According to LDA, monoclinic Ga$_4$Al$_2$Sb$_2$PN$_3$ in Pm, #6 (+1.6% uniaxial strain parallel to [001]) has a DOS near E$_F$ (about ±0.4 eV) of 0.222 states/eV per atom.

According to PET-OMat-S (machine-learned potential), trigonal PtNiSn$_2$ in P$\bar{3}$m1, #164 has an elastic tensor component C$_{44}$ of 62.49 GPa, a Voigt-Reuss-Hill Poisson ratio ν$_{VRH}$ of 0.338, a v$_L$ (polycrystal) of 4.021 km/s, an aggregate shear-wave velocity V$_S$ of 1.992 km/s and a Debye temperature derived from elastic moduli of 248.9 K.